Calculated properties

time-dependent LDA gives VTcBC (space group Cmcm) a main EELS peak energy (TDDFT) of 27.0 eV.

time-dependent LDA predicts that HfMnB₄ (space group Cmmm) has a main EELS peak energy (TDDFT) of 24.0 eV.

time-dependent LDA predicts that Al₃AsS₆ (space group R3) has a main EELS peak energy (TDDFT) of 18.0 eV.

time-dependent LDA gives NiTi₃S₆ (space group R3̄) a main EELS peak energy (TDDFT) of 21.9 eV.

time-dependent r2SCAN gives Cr₂MnB₁₂ (space group Pnnm) a main EELS peak energy (TDDFT) of 26.5 eV.

time-dependent LDA predicts that ZrBeB4 (space group Cmmm) has a main EELS peak energy (TDDFT) of 22.4 eV.

time-dependent LDA predicts that Cs₂CrCl₆ (space group Fm3̄m) has a main EELS peak energy (TDDFT) of 22.9 eV.

time-dependent LDA predicts that L12 TaRh₃ has a main EELS peak energy (TDDFT) of 28.3 eV.

time-dependent LDA predicts that LiBaP (space group P4/nmm) has a main EELS peak energy (TDDFT) of 22.0 eV.

time-dependent LDA predicts that GeS2 (space group I-42d) has a main EELS peak energy (TDDFT) of 18.9 eV.

time-dependent LDA gives MoB3 (space group R-3m) a main EELS peak energy (TDDFT) of 24.5 eV.

time-dependent LDA predicts that NpHfN₂ (space group R3̄m) has a main EELS peak energy (TDDFT) of 21.4 eV.